{"compound": "MgLaPd2Al", "space_group": "I-4m2", "method": "DFT (PBEsol)", "remark": "without LO-TO splitting", "maximum zone-center phonon frequency (no LO-TO splitting) [1/cm]": 310}
{"compound": "monoclinic ordered MgS0.8Se0.2", "space_group": "#12", "method": "DFT (PBEsol)", "remark": "doubtful", "orientationally averaged effective hole mass (harmonic average) [m0]": 0.685}
{"compound": "trigonal K2H2I3Br", "space_group": "#156", "method": "DFT (PBEsol)", "conduction-band effective mass [m0]": 0.45}
{"compound": "rhombohedral PtPdH6", "space_group": "#148", "system": "+1.6% equibiaxial strain in (10-10)", "method": "DFT (PBEsol)", "near-Fermi-level density of states (DOS, window half-width ≈ 0.2 eV) [states/eV per atom]": 0.134, "E(ε) − E(0) [meV per atom]": 0.636, "average in-plane normal stress (+ tensile, − compressive) [GPa]": 1.036}